Calculated properties

With rVV10, we obtain for monoclinic ZrVS4 in P2/m, no. 10 a bulk modulus K of 42 GPa.

Calculations on tetragonal SrAuGe3 in I4mm, no. 107 with DFT-PBEsol yield a bulk modulus K of 75 GPa.

Calculations on orthorhombic TaRuIrCu in Pmmm, no. 47 with DFT-PBEsol yield a bulk modulus K of 281 GPa.

With DFT-PBEsol, we obtain for Rb3MoO3F3 in R3 a bulk modulus K of 32 GPa.